TASK gives KCsSb2SSe3 [P1] (ε_biax = -0.75% in the (001) plane) a calculated smallest direct gap of 2.652 eV.

HISS gives the cadmium zinc selenide CdZn2Se3 [P3m1] (under 3 GPa pressure) a volume of 23.5 Å³/atom.

OFR2 predicts that NbW [Cmmm] (at 10 GPa) has a density of states within about 0.2 eV of the Fermi level of 0.577 states/eV per atom, a mean Fermi velocity of 7.986 10⁵ m/s, a Drude plasma energy (mean over directions) of 8.365 eV and a resistivity times mean free path, ρλ (mean over directions) of 6.560 10⁻¹⁶ Ω m².

LDA (VWN) predicts that Zr2S2SeTe [P3m1] (ε_biax = +1.5% in the (0001) plane) has a density of states within about 0.2 eV of the Fermi level of 0.267 states/eV per atom.

PBEsol+D3(BJ) predicts that the cesium potassium rubidium telluride CsKRb2Te2 [P-3m1] has a hole mass (harmonic mean over directions) of 0.437 m_e.

SevenNet-0 (machine-learned potential) gives MgSF [C2/m] a volume of 17.4 Å³/atom.

rMS-RPBEl gives the Ti-Ta-Mn-Ni compound TiTaMnNi [F-43m] (fixed TiTaMnIr cell) a density of states within about 0.2 eV of the Fermi level of 1.015 states/eV per atom, a mean Fermi velocity of 2.469 10⁵ m/s, a spin polarisation near the Fermi level of -24.34 % and a largest spin moment on one atom of 0.527 μB.

GW (G0W0 from r2SCAN) predicts that the rubidium sodium iridium oxide Rb2NaIrO6 [Fm-3m] has an onset of strong absorption (10 per μm) of 2.530 eV, a reflectance at 589 nm of 28.22 %, a refractive index at 589 nm of 3.261, an extinction coefficient at 589 nm of 0.130, a refractive index at 193 nm of 1.544 and an extinction coefficient at 193 nm of 0.001.